When C on Si's site next to a vacancy of Si in diamond cubic Si (Fd-3m) (in its lowest form at each charge) is calculated with hybrid DFT (HSE06), the relaxation volume ΔV_rel of the +1 charge state, Fermi energy at the valence band edge is -23.9 Å3, the Ω_rel for q = +1 with EF at the conduction-band minimum is -26.7 Å3, the biaxial strain coefficient of the formation energy ((001) plane, tensile strain positive) in charge state +1, Fermi energy at the valence-band maximum is 184 meV/%, the rate of change of the formation energy with uniaxial-stress tensile strain along [110], q = +1, Fermi energy at the valence band edge, lowest value over orientations is 9 meV/% and the formation energy change per unit tensile strain under [110] uniaxial stress, highest value over orientations, q = +1, EF at the valence band maximum is 163 meV/%.

We ran ωB97M-V/C-PCM//B3LYP-D4 on the aqueous oxidation of the Si-H bond of Si(OSiH3)3-H (a cluster model of silicon's native oxide) by ClO⁻ (3 further explicit waters, etchant at 1 mol/L, multistep oxidation) (remark: this method missed its lab check) and found that its Gibbs energy of activation at 25 °C taken as the largest increase from the reactants or any preceding minimum is 68.8 kJ/mol and its log10 of the per-bond transition state theory rate in s⁻¹ at 25 °C in 1 M etchant is 0.7.

When gaseous In(iPr-guan)(NMe2)2 (from the crystal with space group P21/c, 4 formula units per primitive cell, hypothetical packing copied from the Ga analogue) is calculated with rev-vdW-DF2, the dipole moment μ is 4.98 D and the mean r(In–N) is 2.146 Å.

When F on O's site in amorphous InGaZnO4 of low density (5.24 g/cm³) (at an O site originally bonded to Ga at 1.91 Å, Zn at 1.95 Å, In at 2.17 Å) is calculated with HSE06 (relaxed in HSE06) (remark: a learned potential made the glass; not checked against measurements; one site in one model), the trap depth Ec − Et (-1/+1) is -0.06 eV.

We ran RPBE//r2SCAN+rVV10 on the reaction MoCl4* → MoCl3* + Cl* (further dissociation; following MoCl5 → MoCl4* + Cl*; the grafted Mo is bonded to four Mo of the surface) on bare Mo(110) (1.12 nm² cell) (remark: not checked against measurements) and found that its activation energy Ea is 0.22 eV.

We ran r2SCAN on r2SCAN+rVV10 geometries on a surface Si atom (bonded to 4 N, and to N of the adsorbate; 1.6 Å below the adsorbate-free surface's top heavy atom) beside the adsorbed product of the step N-H* + Hf(NMe2)4 → N-Hf(NMe2)3* + HNMe2 on amorphous Si3N4 with NH2 and NH surface densities of 4.3 and 4.3 nm⁻², respectively (coverage 0.86 per nm²) (remark: one small patch, and a learned potential made the glass; the surface is metastable, as it has a lower form; the product may have lower forms) and found that its net Bader charge of the silicon atom in the ground state is 3.04 e and its Q_Bader of Si (final state, incl. core-hole charge) is 2.79 e.

We ran r2SCAN + harmonic transition-state theory on oxygen vacancy near the a-Al2O3/a-InGa3Zn2O8 interface (0.7 Å into the amorphous Al2O3 from interface 1, total charge 0, reaction: the O vacancy + H2 → 2 H on its cations) (remark: one path at one site in one model; only H's modes are counted; no tunnelling; not checked against measurements) and found that its kH/kD for the reverse reaction at 125 °C is 1.6 and its kH/kD for the reverse reaction at 400 °C is 1.5.

We ran PBE0-D3(BJ)//ωB97X-D3(BJ) on the unimolecular gas-phase decomposition of SbH2(NH2) to SbH2 + NH2 (remark: not checked against measurements) and found that its energy required to break the bond at T = 0 K is 2.48 eV.

When Pt(MeCp)Me3 adsorbed on hydroxylated anatase TiO2(001), with 4.7 terminal OH per nm² (coverage 0.78 per nm², intact) is calculated with r2SCAN+rVV10 (remark: the real surface's reconstruction is left out), the total Bader charge summed over the adsorbate atoms, net of nuclear charge is 0.06 e and the vacuum energy level shift on adsorption is -0.52 eV.

We ran optB88-vdW//rev-vdW-DF2 on SiBr2(CH3)2* → SiBr(CH3)2* + Br* on W(110) (remark: not checked against measurements) and found that its energy change of the surface reaction, each species adsorbed on its own is 0.14 eV.

We ran LAK on r2SCAN geometries on a Ga atom (bonded to 4 O at 1.83 to 1.87 Å) (the 3rd highest in coupling of 3 such) in amorphous Ga2O3 (a-Ga2O3) (defect-free, quenched sample 1) (remark: such values missed their lab check; a learned potential made the glass) and found that its ⁷¹Ga C_Q is -13.9 MHz.

We ran r2SCAN+rVV10//rev-vdW-DF2 on O2 on EtCp-precovered Ru(0001) (1.3 EtCp/nm²) (1.59 nm² cell) (remark: the same calculation in rev-vdW-DF2 missed its lab check on clean surfaces; an adsorbed state may be short-lived; only a state on top of the layer, and a chemisorbed one may have been missed) and found that its ΔE_ads (negative for stable adsorption) is -0.14 eV.

We ran LAK with a full core hole on r2SCAN geometries on an O atom (neighbours Ga at 1.85 Å (which has 4 O), Zn at 1.87 Å (3 O), Zn at 2.00 Å (5 O)) in amorphous multicomponent oxide with In, Ga and Zn cations in a mole ratio of 2:1:1 (defect-free, quenched sample 2, 1 eV broadening, energy scale calibrated to ZnO's measured peak) (remark: not checked against measurements; a learned potential made the glass) and found that its peak absorption cross section at the oxygen K edge (1st peak out of 4) is 0.80 Mb, its σ_abs at O K-edge peak 2 of 4 is 0.85 Mb, its O K-edge XANES peak cross-section (peak 3 of 4) is 0.75 Mb and its σ_peak (O K-edge, peak 4 of 4) is 0.57 Mb.

We ran scalar-relativistic LDA on an isolated pair of neutral Cd and Lu atoms (lowest electronic state found, relative to the separate atoms) (remark: not checked against measurements) and found that its interatomic potential energy U(r) at r = 0.4 Å is 7641.9 eV, its interatomic potential energy U(r) at r = 0.45 Å is 5279.9 eV, its interatomic potential energy U(r) at r = 0.5 Å is 3711.5 eV, its interatomic potential energy U(r) at r = 0.6 Å is 1984.3 eV, its interatomic potential energy U(r) at r = 0.7 Å is 1129.9 eV and its interatomic potential energy U(r) at r = 0.8 Å is 658.5 eV.

When the reaction O-H* + SiH2(NEt2)2 → O-SiH2(NEt2)* + HNEt2 (SiH2(NEt2)2 = bis(diethylamino)silane) at a full inhibitor layer of (dimethylamino)trimethylsilane (bound by SiMe3(NMe2) + H* → SiC3H9* + C2H7N; 0.7 per nm²) on methylated amorphous SiO2 (a model of SiOCH), with 2.8 Si-CH3 and 1.4 OH per nm² (1.45 nm² cell) is calculated with ωB97M-V//r2SCAN+rVV10 (remark: not checked against measurements; a higher saddle may lie on the way; an unconfirmed saddle; one patch of a glass that a learned potential made; the slab may have a lower form), the transition-state energy relative to the separated reactants is 0.15 eV, the surface reaction barrier starting from the adsorbed state is 1.02 eV and the ETS(inhibited) − ETS(uninhibited), each at its best site is 0.80 eV.

We ran DFT-LDA on wurtzite Al0.67Sc0.33N alloyed with Ca and Hf at 8.33% and 8.33% of the cation sites, respectively (stress-free, one quasi-random Al24Sc16Hf4Ca4N48 cell) (remark: not checked against measurements) and found that its a-axis lattice constant is 3.402 Å and its c-axis length is 4.727 Å.

When the vapor-phase conversion of RhCl(PF3)2 and SiH2Cl2 into RhH(PF3)2 and SiHCl3 by exchange of ligands is calculated with ωB97X-D3(BJ), the relative entropy ΔS of the singlet TS in step 2 of 2 at 298 K and 1 bar (separated reactants as zero) is -196.8 J/(mol K) and the zero-point energy contribution to the transition-state enthalpy relative to the separated reactants (singlet pathway, step 2 of 2) is 1.6 kJ/mol.

When a free-standing (110) film of 6 cation layers cut from tetragonal (P42/nmc) HfO2 (indexed on a 3.6 × 3.6 × 5.2 Å cell, with 1 × (O replaced by NH) on each face per 26 Å² cell) is calculated with LDA on r2SCAN+rVV10 geometries (remark: not checked against measurements), the E_rel of the parent crystal (reference: bulk monoclinic P21/c) is 114.6 meV per cation.

We ran a mean-field microkinetic model on optB88-vdW//rev-vdW-DF2 (worse than guessing on published processes) on TiAl thermal ALD (TiBr4 → Al(CH3)3 → H2) on Al-terminated gamma-TiAl(110) (doses: 10 Pa for 2 s then 100 Pa for 10 s then 100 Pa for 10 s, with 5 s purges) (remark: this model missed its lab check; saturation is unsure, as dense layers rebuild the surface; no growth of TiAl, with solid TiC favoured; that may be false, as this functional puts deposition too far uphill; not yet steady) and found that its net Al gain per ALD cycle at a substrate temperature of 100 °C is 0.00 atoms/nm², its net Ti gain per ALD cycle at a substrate temperature of 100 °C is 0.023 atoms/nm², its net Al gain per ALD cycle at a substrate temperature of 300 °C is 0.031 atoms/nm² and its net Ti gain per ALD cycle at a substrate temperature of 300 °C is 0.00 atoms/nm².

When dissociative electron attachment to gas-phase SOBr2 yielding Br⁻ and SOBr is calculated with B2GP-PLYP-D3(BJ)//ωB97X-D3(BJ) (remark: not checked against measurements), the thermodynamic threshold (T = 0 K) is -1.66 eV.

We ran r2SCAN+rVV10//rev-vdW-DF2 on the reaction Si(CH3)2(OCH(CH2N(CH3)2)(CH3))* → dmap* + Si(CH3)2* on Cu(111) (dmap: 1-dimethylamino-2-propoxide) (remark: not checked against measurements) and found that its energy change of the surface reaction, each species adsorbed on its own is 0.63 eV.

We ran transition-state theory on rev-vdW-DF2//r2SCAN+rVV10 on the reaction [C5H7O2]* + Mo(C6H6)2 → [C5H7O2]Mo(C6H6)* + C6H6 at a full inhibitor layer of acetylacetone (enol) (bound by Hacac → C5H7O2* + ½ H2; 3.4 per nm²) on pristine TiN(100) (1.78 nm² cell, gas at 10 Pa) (remark: not checked against measurements; a higher saddle may lie on the way; a spectator ligand has slipped on or left its metal; an unconfirmed saddle; its electronic state is in doubt; with estimated vibrations) and found that its Arrhenius Ea of the reaction from the adsorbed state at 250 °C is 4.04 eV and its log10(k/s⁻¹) from the adsorbed state at 250 °C is -26.2.

When GaN (hexagonal, P63mc) with 6.25% Ge occupancy on the N site (2.7×10²¹ cm⁻³) (periodic array of neutral dopants, at the undoped r2SCAN lattice, no spin-orbit coupling) is calculated with DFT (r2SCAN) (remark: not checked against measurements; the valence band edge is ill-defined), the calculated mean energy of the lowest minority-spin impurity band in the gap (above the valence band edge) is 0.29 eV, the calculated bottom of the lowest minority-spin impurity band in the gap (above the valence band edge) is -0.31 eV, the calculated top of the lowest minority-spin impurity band in the gap (above the valence band edge) is 0.70 eV, the electron occupation of the lowest spin-down (minority) impurity band in the gap is 100 %, the share on Ge of the lowest minority-spin impurity band in the gap is 29 % and the lowest minority-spin in-gap IB weight on Ge's neighbors is 31 %.

We ran r2SCAN+rVV10 on tetragonal (P42/nmc) ZrO2 with La on 6.25% of the cation sites and compensating vacancies on 1.56% of the O sites (clamped to the polar phase's (001) plane at -1% biaxial strain, in its own lowest orientation, one quasi-random Zr30La2O63 cell) and found that its V/N_cation is 33.96 Å3 and its in-plane film stress, averaged over the two in-plane directions (tensile > 0) is -3.0 GPa.